Calculated properties

We ran r²SCAN on Ca3LaO4 in C2/m (remark: 64% if the elements aren't told apart) and found that its area fraction of the dominant facet family in the Wulff shape is 42 %.